{"compound": "CsRbSnI₄", "space_group": "No. 107", "method": "r2SCAN+rVV10", "m* of holes parallel to the (001) plane [mₑ]": 0.083}
{"compound": "Mg₃ZrIn₄", "space_group": "No. 139", "method": "r²SCAN", "absorption cross section per particle volume (C_abs/V) for a small sphere immersed in water, 400 to 700 nm [μm²/μm³]": 10, "absorption cross section per particle volume (C_abs/V) for a small sphere immersed in water, 700 to 1350 nm [μm²/μm³]": 3.8}
{"compound": "Ti5SnSi2", "space_group": "I4/mcm", "method": "r²SCAN", "volume per atom [Å3/atom]": 16.6}
{"compound": "Mg₈Au", "space_group": "No. 139", "method": "r²SCAN", "ρλ product along the least favorable axis [×10⁻¹⁶ Ω m²]": 12.7}
{"compound": "Pd₃S₄", "space_group": "No. 227", "method": "r²SCAN", "reflection dip wavelength λ_dip [nm]": 440, "R at the reflectance dip [%]": 39}
{"compound": "MgTa₄Ru₅", "space_group": "No. 123", "method": "r²SCAN", "magnetization [T]": 0.077, "spin polarisation at the Fermi level [%]": 53}
{"compound": "KLiAg₂I₄", "space_group": "No. 23", "method": "HSE06", "calculated VBM–CBM gap [eV]": 2.31}
{"compound": "Pd4Pt3Zn", "space_group": "C2/m", "method": "r²SCAN", "Fermi-level density of states [per eV per atom]": 1.33}
{"compound": "Cu₆GeWS₈", "space_group": "No. 186", "method": "HSE06", "calculated energy gap including spin-orbit interaction [eV]": 2.04}
{"compound": "NaCuZrTeSe₂", "space_group": "No. 63", "method": "r²SCAN", "3d-projected local density of states at the Fermi level per eV per copper atom": 0.011, "4d-projected local density of states at the Fermi level per eV per zirconium atom": 0.20, "5s-projected local density of states at the Fermi level per eV per tellurium atom": 0.001, "5p-projected local density of states at the Fermi level per eV per tellurium atom": 0.028, "4p-projected local density of states at the Fermi level per eV per selenium atom": 0.016}
{"compound": "Rh6PtGa", "space_group": "C2/m", "method": "r²SCAN", "bulk elastic modulus [GPa]": 261}
{"compound": "Y₂AsSe", "space_group": "No. 141", "method": "r²SCAN", "plasma frequency [eV]": 4.62, "root-mean-square Fermi velocity [×10⁵ m/s]": 7.71, "λ × ρ0 [×10⁻¹⁶ Ω m²]": 18.4, "smallest principal plasma frequency [eV]": 4.10, "highest plasma frequency ωp in any direction [eV]": 4.86, "resistivity–mean free path product along the best axis [×10⁻¹⁶ Ω m²]": 17.0}